Calculated properties

| Formula | System | Theory | Remark | Ionization energy [eV] |
|---|---|---|---|---|
| lead selenide | atomically thin sheet, lattice fixed to that of SnSe | DFT-HSE06 | - | 4.38 |
| MoSTe | sheet, -1% uniaxial strain along a shortest lattice vector | PBEsol+D3(BJ) | doubtful | 6.02 |
| Sb4Se3Te3 | atomically thin sheet, isotropic in-plane strain of -1.5% | DFT (LDA) | - | 5.03 |
| cadmium iodide | atomically thin sheet | DFT-r2SCAN | - | 6.69 |
| Y2Ge2S5 | sheet | vdW-DF | - | 6.81 |
| platinum disulfide | atomically thin sheet, isotropic in-plane strain of +4% | DFT-PBEsol | - | 6.24 |
| chromium thiophosphate | atomically thin sheet, isotropic in-plane strain of +1% | DFT-PBEsol | - | 5.71 |
| WMoTe4 | sheet, -2.4% biaxial strain in its plane | HSE06@PBE | - | 4.81 |
| Zn2PBr | atomically thin sheet, +1.5% uniaxial strain along the shortest lattice vector | r2SCAN+D3(BJ) | doubtful | 4.31 |
| HfSe2 | sheet | revPBE | - | 5.30 |
| MoWS4 | atomically thin sheet, isotropic in-plane strain of +1.5% | DFT-PBE | - | 5.67 |
| GeBiSbTe4 | atomically thin sheet, +1.5% uniaxial strain along the shortest lattice vector | HSE06@PBE | doubtful | 4.72 |
| SnZrS4 | atomically thin sheet, lattice fixed to that of ZrSnSe4 | revPBE | - | 6.64 |
| InAl5Te3Se3 | atomically thin sheet, isotropic in-plane strain of +2% | HSE06@PBE | doubtful | 5.68 |
| SnAsSe | atomically thin sheet | HSE06@PBE | - | 6.25 |
| tin dioxide | atomically thin sheet, +1% in-plane uniaxial strain perpendicular to the shortest lattice vector | rSCAN | - | 8.80 |
| Al4Se3S | atomically thin sheet | DFT-PBE | - | 5.91 |
| TiSnHf2S8 | atomically thin sheet | DFT-PBEsol | - | 6.28 |
| tin monoselenide | atomically thin sheet, lattice fixed to that of GeSe | DFT (LDA) | - | 4.35 |
| tin diselenide | atomically thin sheet, isotropic in-plane strain of -1.2% | HSE06@PBE | - | 6.39 |
| WSSe | atomically thin sheet | SCAN | doubtful | 6.03 |
| Sn2TiS6 | atomically thin sheet | HSE03 | - | 6.82 |
| tungsten diselenide | atomically thin sheet, isotropic in-plane strain of +1% | DFT-PBE | - | 5.13 |
| BiLiCl4 | atomically thin sheet | DFT-r2SCAN | - | 7.67 |
| lead(II) oxide | atomically thin sheet | HSE03 | - | 5.07 |
| MoSSe | sheet | DFT-PBEsol | doubtful | 6.02 |
| Al2SeS | sheet, +2% biaxial strain in its plane | optB88-vdW | - | 6.05 |
| zirconium molybdate | atomically thin sheet, +3.2% in-plane uniaxial strain perpendicular to the shortest lattice vector | DFT-r2SCAN | - | 9.16 |
| CrSBr | sheet | DFT-HSE06 | - | 6.83 |
| CdSMoO6 | atomically thin sheet | DFT-PBEsol | - | 8.76 |
| As2Se3 | sheet, -1.6% uniaxial strain along a shortest lattice vector | DFT-PBEsol | - | 5.16 |
| molybdenum disulphide | atomically thin sheet | HSE06@PBE | doubtful: the step to a band edge, which was taken from another method's bands, may not hold here | 6.12 |